ZrSiO4 in I41/amd
functional: DFT-r2SCAN
mass density: 4.63 g cm⁻³
E_hull (compound itself excluded from the hull): -40 meV per atom
E_coh: 7.04 eV per atom
experiment: density 4.7 g/cm³ (α)

BaGa6Ir in P4/mmm, #123
functional: DFT-r2SCAN
mass density: 7.77 g cm⁻³
E_hull (compound itself excluded from the hull): 26 meV per atom
E_coh: 3.75 eV per atom
density of states at the Fermi level: 0.35 per eV per atom

Th2Tl in I4/mcm
functional: DFT-r2SCAN
mass density: 11.84 g cm⁻³
E_hull (compound itself excluded from the hull): 3 meV per atom
E_coh: 4.82 eV per atom
density of states at the Fermi level: 0.84 per eV per atom

pyrochlore calcium pyroniobate
functional: DFT-r2SCAN
mass density: 4.42 g cm⁻³
E_hull (compound itself excluded from the hull): 40 meV per atom
E_coh: 6.52 eV per atom
experiment: Ca2Nb2O7 (phase not stated): density 4.496 g/cm³ (from XRD lattice parameters)

orthorhombic lanthanum indate
functional: DFT-r2SCAN
mass density: 7.12 g cm⁻³
E_hull (compound itself excluded from the hull): -31 meV per atom
E_coh: 5.77 eV per atom

SnTa in P2_13, #198
functional: DFT-r2SCAN
mass density: 12.51 g cm⁻³
E_coh: 5.56 eV per atom
density of states at the Fermi level: 0.342 per eV per atom

GaNi6Te2 in I4mm, #107
functional: DFT-r2SCAN
mass density: 8.68 g cm⁻³
E_hull (compound itself excluded from the hull): 52 meV per atom
E_coh: 4.12 eV per atom
density of states at the Fermi level: 0.52 per eV per atom

lanthanum hafnate pyrochlore
functional: DFT-r2SCAN
mass density: 7.93 g cm⁻³
E_hull (compound itself excluded from the hull): -70 meV per atom
E_coh: 7.53 eV per atom
experiment: density 7.84 g/cm³ (pyrochlore)

CaK2O6Se2 in R-3m, #166
functional: r2SCAN+rVV10
mass density: 3.46 g cm⁻³
E_hull (compound itself excluded from the hull): -6 meV per atom
E_coh: 4.27 eV per atom

Mn2FeAl3 in P4/mmm, no spin
functional: DFT-r2SCAN
mass density: 5.75 g cm⁻³
E_coh: 3.56 eV per atom
density of states at the Fermi level: 1.733 per eV per atom

Mn3NiZr2 in R-3m, #166
functional: DFT-r2SCAN
mass density: 7.04 g cm⁻³
E_hull (compound itself excluded from the hull): 0 meV per atom
E_coh: 4.53 eV per atom
density of states at the Fermi level: 0.55 per eV per atom

PtTl2 in I4/mcm, #140
functional: DFT-r2SCAN
mass density: 14.80 g cm⁻³
E_hull (compound itself excluded from the hull): 25 meV per atom
E_coh: 3.39 eV per atom
density of states at the Fermi level: 0.36 per eV per atom

TiS3 (titanium trisulfide) in P2_1/m, #11
functional: r2SCAN+rVV10
mass density: 3.22 g cm⁻³
E_hull (compound itself excluded from the hull): -25 meV per atom
E_coh: 4.70 eV per atom
experiment: density 3.22 g/cm³ (pycnometry)

Ga2GeTe in I-42d
functional: DFT-r2SCAN
mass density: 5.32 g cm⁻³
E_hull (compound itself excluded from the hull): -19 meV per atom
E_coh: 3.20 eV per atom

MgMn2O4 in I41/amd
functional: revTPSS
mass density: 4.30 g cm⁻³

MoN6Sc5 in C2/m, #12
functional: DFT-r2SCAN
mass density: 5.06 g cm⁻³
E_hull (compound itself excluded from the hull): 9 meV per atom
E_coh: 6.45 eV per atom
density of states at the Fermi level: 0.12 per eV per atom

Mg5In3 in Fmmm
functional: DFT-r2SCAN
mass density: 4.29 g cm⁻³
E_hull (compound itself excluded from the hull): 10 meV per atom
E_coh: 2.09 eV per atom
density of states at the Fermi level: 0.35 per eV per atom

Al2Co3Fe in P4/mmm, #123
functional: DFT-r2SCAN
mass density: 6.95 g cm⁻³
E_hull (compound itself excluded from the hull): 22 meV per atom
E_coh: 4.76 eV per atom
density of states at the Fermi level: 0.22 per eV per atom

AlGe6La2 in Amm2, #38, spin polarization neglected
functional: DFT-r2SCAN
mass density: 6.02 g cm⁻³
E_coh: 4.25 eV per atom
density of states at the Fermi level: 0.375 per eV per atom

ordered Hf0.5Zr0.5 in P-6m2, #187
functional: DFT-r2SCAN
mass density: 9.77 g cm⁻³
E_hull (compound itself excluded from the hull): 31 meV per atom
E_coh: 6.02 eV per atom
density of states at the Fermi level: 0.68 per eV per atom

AlB2-type vanadium diboride in P6/mmm, #191
functional: DFT-r2SCAN
mass density: 5.18 g cm⁻³
E_hull (compound itself excluded from the hull): -61 meV per atom
E_coh: 6.44 eV per atom
density of states at the Fermi level: 0.40 per eV per atom
experiment: density 5.1 g/cm³ (AlB2 type, X-ray density), cohesive energy 438.2 kcal/mol, or 6.334 eV per atom (derived from the formation enthalpy)

La3AlGe in Fmmm
functional: DFT-r2SCAN
mass density: 5.99 g cm⁻³
E_hull (compound itself excluded from the hull): 44 meV per atom
E_coh: 4.46 eV per atom
density of states at the Fermi level: 0.55 per eV per atom

ordered Sn0.125Ge0.875Te in R3m, #160
functional: r2SCAN+rVV10
mass density: 6.13 g cm⁻³
E_hull (compound itself excluded from the hull): 30 meV per atom
E_coh: 3.31 eV per atom

MnNi2 in I41/amd
functional: DFT-r2SCAN
mass density: 8.29 g cm⁻³
E_hull (compound itself excluded from the hull): 40 meV per atom
E_coh: 4.37 eV per atom
density of states at the Fermi level: 0.51 per eV per atom

Li2P3Pd5 in Cmc2_1, #36
functional: DFT-r2SCAN
mass density: 7.16 g cm⁻³
E_coh: 3.91 eV per atom
density of states at the Fermi level: 0.305 per eV per atom

Hf5N6Sc in C2/m, #12
functional: DFT-r2SCAN
mass density: 12.28 g cm⁻³
E_hull (compound itself excluded from the hull): 13 meV per atom
E_coh: 7.40 eV per atom
density of states at the Fermi level: 0.28 per eV per atom

As2Pd2Pr in I4/mmm, #139
functional: DFT-PBEsol
mass density: 8.91 g cm⁻³
E_hull (compound itself excluded from the hull): 29 meV per atom
density of states at the Fermi level: 0.30 per eV per atom

ZrB (zirconium monoboride) in R-3m, #166
functional: DFT-r2SCAN
mass density: 6.09 g cm⁻³
E_hull (compound itself excluded from the hull): 35 meV per atom
E_coh: 6.70 eV per atom
density of states at the Fermi level: 0.30 per eV per atom
experiment: ZrB (NaCl type, Fm-3m): density 6.7 g/cm³ (X-ray)

In5Zn2Zr4 in P2/m, #10
functional: DFT-r2SCAN
mass density: 7.74 g cm⁻³
E_hull (compound itself excluded from the hull): 13 meV per atom
E_coh: 3.82 eV per atom
density of states at the Fermi level: 0.28 per eV per atom

Cu in Im-3m
functional: DFT-r2SCAN
mass density: 9.19 g cm⁻³
E_hull (compound itself excluded from the hull): 35 meV per atom
E_coh: 3.86 eV per atom
density of states at the Fermi level: 0.30 per eV per atom
experiment: Cu (Fm-3m): cohesive energy 3.52 eV per atom (sublimation energy); Cu (phase not stated): density 9009 kg/m³ (100 K)

CaHI (calcium hydride iodide) in P4/nmm, #129
functional: r2SCAN+rVV10
mass density: 3.97 g cm⁻³
E_hull (compound itself excluded from the hull): -33 meV per atom
E_coh: 3.31 eV per atom
experiment: density 3.65 g/cm³ (PbClF type, 298 K)

AlCNSi in P3m1, #156
functional: DFT-r2SCAN
mass density: 3.24 g cm⁻³
E_hull (compound itself excluded from the hull): 38 meV per atom
E_coh: 6.09 eV per atom